Y5PtTe4 (Fmmm), Sc substituting for Y (next to 6 Te), 1 in 15 / PBEsol / density of electronic states g(E) within roughly 0.4 eV on either side of the Fermi level: 0.583 states/eV per atom
Zn2NiFe (P4/mmm) / r2SCAN / density of electronic states g(E) within roughly 0.4 eV on either side of the Fermi level: 0.490 states/eV per atom / spin polarisation of the electronic states near the Fermi level: -37.71 % / maximum local spin moment: 2.817 μ_B
Os3Ag3K3I2Cl16 (P1), near configuration / MS1 / total spin moment ms of the cell: 6 μ_B / maximum local spin moment: 1.362 μ_B
LiHAlPO5 (P-1) / HSE12s / calculated largest eigenvalue gap in the neighborhood of the Fermi level: 8.354 eV / calculated E_LUMO − E_HOMO: 8.354 eV
(110)-oriented CoPdAg2F6 surface (P-1), film 6.4 angstroms in thickness / PBEsol / maximum local spin moment: 2.845 μ_B
AlIn2Sc4N7 (Imm2), neutral Al on the In site (site 1 of 2), periodic cell with 28 atoms / r2SCAN / average outward movement of the atoms coordinating the defect site: -0.126 Å / max. displacement of host atoms: 0.130 Å
Sb6S4Se2Te3 (Cm), ultrathin sheet, 1-layer slab / HSE06+D3(BJ) / calculated electronic band gap: 1.03 eV
Rh2EuGe2 (I4/mmm) / HSE06 / magnetic moment per atom: 1.41 μB/atom
Ni4RhNb (F-43m), Co dopant on a Rh site, 1 in every 4 substituted / r2SCAN / a: 6.598 Å / mean dopant-site bond length (CN = 16): 2.757 Å
(11-20)-oriented Zn4BeS3Te2 surface (R3m), film 3.9 angstroms in thickness / HSE06 / calculated electronic band gap: 3.77 eV
(010)-oriented AlRhHf surface (Pnma), film 8.5 angstroms in thickness / HSE06 (remark: doubtful: it includes the strain energy of another functional's geometry) / surface energy: 2.02 J m⁻²
Hf3NiSi3 (C2/m), Co substituting for Ni, 1 in 6 / r2SCAN / density of electronic states g(E) within roughly 0.4 eV on either side of the Fermi level: 0.430 states/eV per atom
Hf3ZrC4 (P4/mmm), neutral C vacancy (next to 5 Hf and 1 Zr), 32-atom cell / r2SCAN / density of electronic states g(E) within roughly 0.4 eV on either side of the Fermi level: 0.174 states/eV per atom
InFe3 (P63/mmc), neutral vacancy on the In sublattice, periodic cell with 24 atoms / PBEsol+DMFT / largest screened d-shell local moment in the paramagnetic phase: 2.225 μ_B / maximum instantaneous local moment of a d shell: 2.574 μ_B
CrCoAs2 (Pmn21) / r2SCAN / magnetic moment per atom: 0.84 μB/atom
ordered Hf0.5Ti1.5Al (P-3m1), Ta dopant on a Hf site, 1 in every 6 substituted / r2SCAN / density of electronic states g(E) within roughly 0.4 eV on either side of the Fermi level: 0.901 states/eV per atom